According to DFT (r2SCAN), Ca2MgRuO6 (space group C2/m) has a Curie point T_c of 173 K, a spin-wave stiffness constant D of 168 meV Å² and an A_ex of 1.2 pJ/m.
At the DFT (r2SCAN) level, CrIrPt2 (space group P4mm) shows a V_zz at the Ir nucleus of 1.23 ×10²¹ V/m² and an EFG asymmetry (Ir) of 0.00.
At the r2SCAN+rVV10 with HSE06 band edges level, C2/m Ta2Te3(20-1) on R-3m GeSb2Te4(0001) (remark: this method failed a lab check: a barrier's change between two metals on one substrate) shows a Φ_Bn of 0.21 eV and a Φ_Bp of -0.08 eV.
According to DFT (r2SCAN), orthorhombic Ti11Co4Al9 (space group Cmmm, no. 65) has an E(best non-AM order) − E(best AM order) of 3.3 meV per magnetic atom.
At the DFT (r2SCAN) level, NaBaP3O9 (space group P212121) (at 600 K) shows a heat-capacity-weighted relative anharmonic linewidth (% of phonon frequency) of 5.0.
According to r2SCAN+rVV10, monoclinic Na2BiCl6 (space group C2/m, no. 12) has a 6s orbital population per Bi atom (occupied states) of 1.8, a centroid of the occupied Bi 6s PDOS (E_VBM = 0) of -9.84 eV, a 6p orbital population per Bi atom (occupied states) of 1.9, a 3p orbital population per Cl atom (occupied states) of 5.5 and a centroid of the occupied Cl 3p PDOS (E_VBM = 0) of -1.78 eV.
According to DFT (r2SCAN), orthorhombic MnPtSi (space group Pnma, no. 62) has an EFG asymmetry (Mn) of 0.20, a V_zz at the Pt nucleus of -6.65 ×10²¹ V/m² and an EFG asymmetry (Pt) of 0.67.
At the r2SCAN+rVV10 level, orthorhombic C5H9N2O8Tm (space group C222_1, no. 20) shows a root-mean-square displacement of thulium atoms along a at 298 K of 0.091 Å, a square root of the b-axis mean-square displacement of Tm at 298 K of 0.083 Å, a square root of the c-axis mean-square displacement (MSD) of Tm at 298 K of 0.099 Å, a root-mean-square displacement of carbon atoms along a at 298 K of 0.155 Å, a square root of the b-axis mean-square displacement of C at 298 K of 0.118 Å and a square root of the c-axis mean-square displacement (MSD) of C at 298 K of 0.159 Å.
At the DFT (r2SCAN) level, the 193Ir Mössbauer spectrum of Ir2FeGa (space group P4/mmm) shows an Ir Mössbauer ΔE_Q of -0.38 mm/s, a V_zz at the Ir nucleus of -2.46 ×10²¹ V/m² and an EFG asymmetry (Ir) of 0.00.
At the hybrid DFT (HSE06) level, BiMnO3 (space group C2/c) shows a formation energy of -1.47 eV/atom.
According to DFT (r2SCAN), ζ-V2O5 (space group C2/m) has a root-mean-square displacement of V along one axis at 0 K of 0.040 Å and a root-mean-square displacement of O along one axis at 0 K of 0.061 Å.
At the r2SCAN + spin-orbit coupling level, tetragonal Ni4Pt5Zn (space group P4/mmm, no. 123) shows a magnetocrystalline anisotropy coefficient of -1.76 MJ/m³ and a magnetocrystalline energy of -0.37 meV per magnetic atom.